| Crystal | Space group | System | Functional | Remark | Electron band mass [m₀] |
|---|---|---|---|---|---|
| ordered Sc0.875In0.125N | P2/m | at 3 gigapascals | PBE | doubtful | 0.26 |
| InLiSe2 | Pna21 | - | WC | - | 0.21 |
| ordered Ge1.5Si1.5N4 | P-6 | (0001)-plane biaxial strain: +1.5% | optB88-vdW | - | 0.35 |
| AsI3 | R-3 | +0.8% uniaxial strain along [1-100] | r2SCAN+D3(BJ) | - | 0.72 |